Simulation summary

Formula	Space group	System	Functional	Lowest optical phonon at the zone centre (negative if imaginary) [cm⁻¹]
Sn3Ge8Pb	P3m1	under biaxial strain of -2.25% in the (11-20) plane	MACE-MPA-0 (machine-learned potential)	27.39
NbRhSn half-Heusler	-	-	HSE	192.7